PBE run on Al4As2PSb (Pm), V_{P}× center, relative to the pure elements, supercell of 32 atoms finished: formation energy = 4.00 eV
r2SCAN+rVV10 run on NbW2S4Se2 (Cm), two-dimensional (2D) nanosheet, 1 ML (remark: doubtful) finished: work function = 5.93 eV
PBEsol run on ZrSiN2O (Cc) finished: ⟨ε∞⟩ = 4.402, directionally averaged long-wavelength refractive index = 2.098
rev-vdW-DF2 run on PbSnS2 (P2_1/m) (remark: doubtful: the cells may differ in a second way, such as a distortion that only some of them made, so their differences needn't come from the stated change) finished: electron effective mass = 0.20 m_e
PBE run on MgZnTe2 (Pmn2_1), Zn_{Te}× center (next to 3 Mg and 1 Zn), 32-site supercell finished: mean outward NN displacement Δr around the defect = 0.191 angstrom, maximum atomic displacement in the host lattice = 1.212 angstrom
PBE run on Al5In3O12 (P1) finished: mean nearest-neighbour (NN) distance of aluminum for a coordination number of 6 = 1.963 angstrom
HSE06@PBE run on MgZnO2 (11-20) (R-3m), 7.5 Å thick finished: ionization potential (IP) = 6.05 eV
PBEsol run on NbCo2Ni (P4/mmm), Zr_{Nb} center, doped with 25% zirconium finished: lattice parameter a = 3.654 angstrom, unit cell dimension c = 3.545 angstrom, mean distance between the dopant and its 12 nearest neighbours = 2.589 angstrom, volume change per atom = 1.683 %